DFT results

Formula & Case & Theory & Remark & Quadrupole coupling C_Q of ¹⁷O [MHz] \\
\hline
melt-quenched amorphous InGaZnO$_4$ (quench rate 270 K/ps) & O atom (bonded to 1 In, 1 Ga and 2 Zn; 3.70 Å from the defect) at an O vacancy (charge +2; the missing O was bonded to 1 In and 2 Zn; nearest metals Zn at 2.6 Å, Zn at 2.7 Å, In at 3.1 Å, Zn at 3.5 Å and Ga at 3.6 Å) & LAK on r2SCAN geometries & such values missed their lab check; a learned potential made the glass; includes a lasting rearrangement of the glass & 1.25 \\